Calculated properties

1. GaAl7N8 in Cm, Re on Ga's site, an ordered alloy: DD-RSH-CAM shortest Re–N bond length, q = +4 1.80 angstrom, displacement of Re from the lattice site in charge state +4 0.04 angstrom, shortest Re–N bond length, q = +3 1.84 angstrom, displacement of Re from the lattice site in charge state +3 0.06 angstrom, shortest Re–N bond length, q = +2 1.90 angstrom, displacement of Re from the lattice site in charge state +2 0.10 angstrom